Compound; Space group; Case; Theory; Remark; Result
monoclinic Ag2Al2TeS3; C2; (110) surface, top layer Ag, then S, from the bulk band edges; DFT (r2SCAN); -; ionisation energy 5.74 eV
SrBe3O4; P-62c; interstitial H, in the growth that favours it most; r²SCAN with HSE06 band edges; -; "energy of formation for net charge +1 with the electron chemical potential at the VBM -1.45 eV; energy of formation for net charge -1 with the electron chemical potential at the VBM 4.77 eV"
rock salt barium monotelluride; Fm-3m; self-trapped electron polaron; r²SCAN+rVV10; no self-trapped carrier was found; stabilisation energy of the self-trapped state 0.00 eV
tetragonal Ta2Ru; I4/mmm; -; DFT (r2SCAN); -; distance between the nearest tantalum and ruthenium atoms 2.75 Å
orthorhombic GdAl; Cmcm; (110) surface, top layer Gd, then Al; DFT (r2SCAN); -; workfunction 2.97 eV
rhombohedral ordered Ba0.8Ca0.2S; R-3m; (10-110) surface, top layer Ba4CaS5, then Ba4CaS5, from the bulk band edges; hybrid DFT (HSE06); -; ionisation energy 4.96 eV
monoclinic HfO2; P21/c; Al on Hf's site next to Sn on Hf's site; hybrid DFT (HSE06); "the host may rearrange around Al_Hf–Sn_Hf(+1); shallow levels aren't counted"; maximum stable defect charge q 1 e
orthorhombic RbBaPS4; Pnma; (011) surface, top layer Rb, then S; r²SCAN+rVV10; -; Rb surface-atom displacement along the outward normal, referenced to the slab center -0.10 Å
tetragonal Al2GeSe; I-42d; (101) surface, top layer a half-occupied layer of Al, then Se, from the bulk band edges; hybrid DFT (HSE06); -; CBM depth below vacuum 3.52 eV
orthorhombic Ba6Ge5N2; Pmmn; (011) surface, top layer Ba, then Ge (out of BaGe) and Ge; DFT (r2SCAN); -; workfunction 2.52 eV
ErBi2O4Cl; P4/mmm; Mg on Er's site, in the growth that favours it most; r²SCAN with HSE06 band edges; -; "energy of formation for net charge +1 with the electron chemical potential at the VBM 1.81 eV; energy of formation for net charge 0 with the electron chemical potential at the VBM 1.89 eV; energy of formation for net charge -1 with the electron chemical potential at the VBM 2.43 eV"
triclinic C20H12FeN8Pd; P-1; (001) surface, top layer C2N2, then FePd, from the bulk band edges; r²SCAN+rVV10; -; ionisation energy 5.69 eV